{"compound": "CuTiSe2", "space_group": "P2_1/m", "method": "r2SCAN meta-GGA", "volume [Å³/atom]": 19.2}
{"compound": "RuOs3", "space_group": "P63/mmc", "method": "revTPSS", "volume [Å³/atom]": 13.8}